Simulation summary

We ran DFT-PBEsol on monoclinic Al4InPAs4(010) (Cm) (4.0 Å film) and found that its theoretical min. direct gap is 1.996 eV.
We ran MACE-MPA-0 (machine-learned potential) on a Hf-for-Mo substitution (Hf_Mo) (site 1 of 2) in trigonal MoN (molybdenum mononitride) (P31c) (1 in 24) and found that its substitution energy E_sub is -1.8 eV.